Computed values

We ran r2SCAN on the Va_O-Hf_Si associate in α-quartz SiO2 (total spin moment of 0 μB in the +2 charge state and 1 μB in the +1 charge state, with a metastable structure in the +1 charge state) (remark: it has rearranged away from the named sites; one charge is never the lowest (negative U); an unsure charge correction; one vibration describes it poorly; from an extrapolated curve; such values missed their lab check) and found that its Huang–Rhys factor in charge state +1, starting from the geometry of charge state +2 is 98. We ran r2SCAN on the Hg_Hf defect in monoclinic HfO2 in #14 (total spin moment of 1 μB in the -3 charge state and 0 μB in the -4 charge state, with a metastable structure in the -4 charge state) (remark: one charge is never the lowest (negative U); one vibration describes it poorly; such values missed their lab check) and found that its Huang–Rhys factor in charge state -3, starting from the geometry of charge state -4 is 110, its effective phonon energy at charge -3, -3/-4 configuration coordinate is 14 meV and its effective phonon energy at charge -4, -3/-4 configuration coordinate is 18 meV.